DFT results

## Zn4SeS3Br4 [P1, #1]
r2SCAN results
remark: without LO-TO splitting
top optical phonon: 465 cm-1

## RhPd [I41/amd]
HISS results
remark: without LO-TO splitting
top optical phonon: 248 cm-1

## Ga5PAs3Sb [R3m, #160], under uniaxial strain of +1.5% in the [11-20] direction
PET-OMat-S (machine-learned potential) results
remark: without LO-TO splitting
top optical phonon: 336 cm-1

## Cd5S3Te2 [R3m]
Stillinger-Weber (force field) results
remark: without LO-TO splitting
top optical phonon: 361 cm-1

## YCuSnS3 [Ama2, #40]
PET-OMat-S (machine-learned potential) results
remark: without LO-TO splitting
top optical phonon: 298 cm-1

## GaTaO4 [F-43m, #216]
r²SCAN+D3(BJ) results
remark: without LO-TO splitting
top optical phonon: 1063 cm-1

## rhombohedral BiAlO3 [R3c, #161], (11-20)-plane biaxial strain: +2.4%
r²SCAN+D3(BJ)-ATM results
remark: without LO-TO splitting
top optical phonon: 730 cm-1

## Ba2P2O7 [C2/m]
r²SCAN+D3(BJ) results
remark: without LO-TO splitting
top optical phonon: 1097 cm-1

## Rb2LuSbTe4 [P2/m, #10]
PBEsol results
remark: without LO-TO splitting
top optical phonon: 152 cm-1

## Ba2CaPbSe4 [P2/m, #10]
PBEsol results
remark: without LO-TO splitting
top optical phonon: 182 cm-1

## Sn3TeSe5 [R3], -0.75% biaxial strain in the (0001) plane
r²SCAN+rVV10 results
remark: without LO-TO splitting
top optical phonon: 244 cm-1

## MgTaI4 [R-3m, #166]
r²SCAN+D3(BJ) results
remark: without LO-TO splitting
top optical phonon: 312 cm-1

## Co2GaBiO6 [R3]
SevenNet-0 (machine-learned potential) results
remark: not the ground state; without LO-TO splitting
top optical phonon: 535 cm-1

## SrBe2P2 [I4/mmm, #139]
SOGGA11 results
remark: without LO-TO splitting
top optical phonon: 560 cm-1

## CuPd3 [I4/mmm]
HSE06 results
remark: without LO-TO splitting
top optical phonon: 220 cm-1

## Pb5SnS2Te4 [Pm], -2.4% biaxial strain in the (100) plane
PBEsol results
remark: without LO-TO splitting
top optical phonon: 186 cm-1

## MgTe [F-43m, #216], under uniaxial strain of +2% in the [001] direction, other dimensions fixed
PBEsol+D3(BJ)-ATM results
remark: without LO-TO splitting
top optical phonon: 245 cm-1
experiment: unstrained MgTe (phase not stated): zone-centre TO phonon = 235 cm⁻¹ (300 K, Raman spectroscopy)

## Sr2CuO3 [Immm, #71], (001)-plane biaxial strain: +1.2%
r2SCAN results
remark: without LO-TO splitting
top optical phonon: 500 cm-1

## In5NP2As2 [R3m]
PBEsol results
remark: without LO-TO splitting
top optical phonon: 494 cm-1

## NbTaWMo [Pmmm, #47]
PET-MAD-S 1.6 (machine-learned potential) results
remark: without LO-TO splitting
top optical phonon: 212 cm-1

## MgSc2GeO6 [P-3m1, #164], (0001)-plane biaxial strain: -1.6%
LDA+SOC results
remark: without LO-TO splitting
top optical phonon: 827 cm-1

## Ba2ZrPtO6 [Fm-3m]
PBEsol results
remark: without LO-TO splitting
top optical phonon: 780 cm-1

## In4AlSb5 [I-4m2]
PBEsol results
remark: without LO-TO splitting
top optical phonon: 299 cm-1

## TiCrRu5Ir [Amm2]
HSE06 results
remark: without LO-TO splitting
top optical phonon: 240 cm-1